DFT results

Within GGA-PBE, In2AsSb(010) surface in Cm (5.7 Å film) is found to have a mean density of states in a window of roughly ±0.2 eV centred on EF of 0.310 states/eV per atom.
The (100) surface of AuIn2 in P4/nmm (7.1 Å film) was studied in GGA-PBE, where its mean density of states in a window of roughly ±0.2 eV centred on EF equals 0.437 states/eV per atom.